{"formula": "rhombohedral Sr4N2HI", "sg": "R-3m", "case": "using the Ba4N2HI cell parameters", "xc": "optB88-vdW", "remark": "without LO-TO splitting", "highest zone-center phonon frequency [cm-1]": 513}
{"formula": "tetragonal CsRbLi2Se2", "sg": "P4mm", "xc": "optB88-vdW", "theoretical band gap [eV]": 2.26}
{"formula": "orthorhombic SOF2 (thionyl fluoride)", "sg": "Pca21", "xc": "r2SCAN+D3(BJ)", "volume [Å³/atom]": 16.5}
{"formula": "triclinic Mg6SO3Se2", "sg": "P1", "case": "biaxially strained by +2% in the (100) plane", "xc": "DD-RSH-CAM", "theoretical smallest direct gap [eV]": 3.496}